Simulation summary

According to ωB97M-V//r²SCAN+rVV10, the reaction O-H* + SiMe3(NC4H8) → O-SiMe3* + pyrrolidine (first ligand exchange) on hydroxylated α-cristobalite SiO₂(101) with 4.9 single silanols per nm² (1.63 nm² cell) (remark: r2SCAN+rVV10 missed its lab check on barriers; a higher saddle may lie on the way; a lower path may exist) has an activation barrier from the adsorbed state of 0.41 eV and an E_TS relative to separated reactants of -0.64 eV.